We ran DFT (r2SCAN) on a neutral helium interstitial defect in ordered In$_{0.75}$Ga$_{0.125}$Al$_{0.125}$N (P3m1) (32-atom cell) and found that its largest host-atom relaxation distance is 0.035 Å.

We ran DFT (PBEsol) on a neutral missing oxygen atom (4-fold site) in dilithium metasilicate (Li$_{2}$SiO$_{3}$) (Cmc2$_{1}$) (36-atom cell) and found that its largest host-atom relaxation distance is 0.269 Å.